Simulation summary

r2SCAN molecular dynamics run on Br-modified Cu(110) (5.6 Br nm⁻² added to the bare surface), recoil ejection of Br from the surface, PKA: outermost Br with 2 Br–Cu bonds to the surface, E_PKA = 3.989 eV, direction: outward normal, cell: 0.72 nm², temperature: 0 K, one trajectory finished: force pulling the Br back (at 17.16 fs) = 1.97 eV/Å, force pulling the Br back (at 37.75 fs) = 1.80 eV/Å, force pulling the Br back (at 62.96 fs) = 1.22 eV/Å, force pulling the Br back (at 88.48 fs) = 0.73 eV/Å, force pulling the Br back (at 123.79 fs) = 0.34 eV/Å